triclinic KAmHP3O10 (P-1) was studied in DFT (r2SCAN), where its unsigned on-site spin magnetic moment (Am, w/ SOC) equals 5.31 μ_B and its net spin magnetisation including spin-orbit coupling equals 5.84 μB per formula unit.

Tl2Np2HfS6 (C2/m) was studied in r2SCAN+rVV10, where its unsigned on-site spin magnetic moment (Np, w/ SOC) equals 3.41 μ_B.

Within DFT (r2SCAN), Ce4PaO10 (I4/m) is found to have an unsigned on-site spin magnetic moment (Ce, w/ SOC) of 0.23 μ_B and a net spin magnetisation including spin-orbit coupling of 0.88 μB per formula unit.

BiU2N2 (I4/mmm) was studied in DFT (r2SCAN), where its unsigned on-site spin magnetic moment (Bi, w/ SOC) equals 0.16 μ_B, its unsigned on-site spin magnetic moment (U, w/ SOC) equals 1.30 μ_B and its net spin magnetisation including spin-orbit coupling equals 3.01 μB per formula unit.